initially bare Cu(111), then modified (added I: 1.5 per nm²), recoil ejection of I from the surface, kick along the outward normal to the I atom, which has 3 I-Cu bonds to the surface and is outermost, 0.66 nm² cell at 0 K, one trajectory after a recoil of 3.231 eV
functional: r2SCAN molecular dynamics
mag. moment on the I (atomic spheres, 24.49 fs): 0.00 Bohr magnetons
mag. moment on the I (atomic spheres, 53.04 fs): 0.00 Bohr magnetons
mag. moment on the I (atomic spheres, 87.46 fs): 0.00 Bohr magnetons
mag. moment on the I (atomic spheres, 123.33 fs): 0.00 Bohr magnetons
mag. moment on the I (atomic spheres, 177.14 fs): 0.33 Bohr magnetons